Simulation summary

Calculations on tetragonal As1 Co5 Ti1 (space group P4/mmm) with PBEsol yield a near-Fermi-level density of states (DOS, window half-width ≈ 0.2 eV) of 1.331 states/eV per atom, an electron spin polarization in an energy window around EF of -58.20 % and a largest atomic spin magnetic moment of 0.997 Bohr magnetons.
With PBEsol, we obtain for Cr3Pt5 (space group P4/mmm) (remark: doubtful: it relaxed to a cell whose proportions differ from the given one's by over 8%) a net magnetization of 0.1 Bohr magnetons per atom.
With PBEsol, we obtain for tetragonal Ga1 Mn2 Ta1 (space group P4/mmm) (ε_biax = +2.4% in the (001) plane) a near-Fermi-level density of states (DOS, window half-width ≈ 0.2 eV) of 0.705 states/eV per atom, a ⟨vF⟩ of 2.208 10⁵ m/s, an electron spin polarization in an energy window around EF of -78.69 %, a largest atomic spin magnetic moment of 1.170 Bohr magnetons, a magnetocrystalline anisotropy energy (positive for an easy axis) of 0.256 meV/atom and a magnetocrystalline anisotropy energy density (positive for an easy axis) of 3.083 MJ/m³.
With PBEsol, we obtain for tetragonal Co2 Fe6 Mn1 Ni1 (space group P4mm) (P4mm configuration, 0% heteroatomic pairs) a net magnetization of 2.0 Bohr magnetons per atom.
Calculations on tetragonal Li2 Mg1 S4 Si1 (space group I-4) with HSE06 (remark: doubtful) yield a direction-averaged hole mass mh (harmonic mean) of 1.321 m₀.
With LAK, we obtain for BaVSe2H (space group P4/mmm) (remark: not the ground state) a largest atomic spin magnetic moment of 1.950 Bohr magnetons.
Calculations on tetragonal Fe4 Mn4 Pd1 (space group I4/mmm) with SevenNet-l3i5 (machine-learned potential) yield a Voigt–Reuss–Hill shear modulus of 104.2 GPa, a Young's modulus (Voigt–Reuss–Hill average) of 270.2 GPa, a second-order elastic constant C11 of 392.5 GPa, a second-order elastic constant C12 of 53.45 GPa, a second-order elastic constant C13 of 195.8 GPa and a second-order elastic constant C33 of 343.0 GPa.
With PBEsol, we obtain for orthorhombic Mo5 Ta3 (space group Imm2) (ε_biax = +2% in the (100) plane) a volume per atom of 17 Å³/atom.
With r²SCAN, we obtain for tetragonal Pd8 Tl1 (space group I4/mmm) a theoretical density of 12.44 g/cm^3, a ⟨dNN⟩ of 2.768 Å, a unit-cell edge length a of 8.444 Å, a cell parameter along the c axis of 3.954 Å and an avg. NN distance at the Tl site (12 neighbors) of 2.833 Å.
With GFN1-xTB (tight binding), we obtain for trigonal As1 Ga6 N1 P4 (space group P3m1) a volume per atom of 21 Å³/atom.
With LDA, we obtain for tetragonal Cr1 Ni3 Pt4 (space group I4/mmm) (uniaxial strain ε = -2.4% along [001]) a near-Fermi-level density of states (DOS, window half-width ≈ 0.2 eV) of 1.577 states/eV per atom, an electron spin polarization in an energy window around EF of 37.65 % and a largest atomic spin magnetic moment of 1.837 Bohr magnetons.
With AM05, we obtain for tetragonal Co2 Pd1 Pt4 (space group I4mm) a near-Fermi-level density of states (DOS, window half-width ≈ 0.2 eV) of 1.226 states/eV per atom, an electron spin polarization in an energy window around EF of -30.69 % and a largest atomic spin magnetic moment of 1.950 Bohr magnetons.